First-principles data

Q: What does PBEsol give for TiCrC2 [R-3m]?
A: The formation energy per atom is -0.4 eV/atom.

Q: What does LDA give for ScGe2SbTe5 [P3m1]?
A: The formation energy per atom is -0.4 eV/atom.

Task: estimate the PET-OMat-S+D3(BJ) (machine-learned potential) result for SbGa4As5 [I-4].
Answer: formation energy per atom -0.1 eV/atom

Task: estimate the PBE+D3(BJ) result for MgZnSn2O6 [R3].
Answer: formation energy per atom -1.7 eV/atom

Task: estimate the SevenNet-l3i5 (machine-learned potential) result for Ge7C [Amm2].
Answer: formation energy per atom 0.3 eV/atom

Q: What does MACE-MPA-0 (machine-learned potential) give for YSc2Ga2N5 [R3m]?
A: The formation energy per atom is -1.1 eV/atom.

Q: What does LAK give for CoGe [Pnma] (remark: doubtful: it includes the strain energy of another functional's geometry)?
A: The formation energy per atom is 0.2 eV/atom.

Task: estimate the PBEsol result for ZrTi2N3 [P-3m1] (remark: doubtful: it includes the strain energy of another functional's geometry).
Answer: formation energy per atom -1.9 eV/atom